Calculated properties

## MoNb4Si3C8 (space group P3m1), under biaxial strain of +0.8% in the (0001) plane
r2SCAN meta-GGA results
energy relative to the unstrained cell: 1.737 meV/atom
mean in-plane stress, positive in tension: 2.939 GPa

## Te2SeSO8 (space group Cm), uniaxially strained by -1.6% along [100]
mBEEF results
hole mass (harmonic mean over directions): 3.359 m_e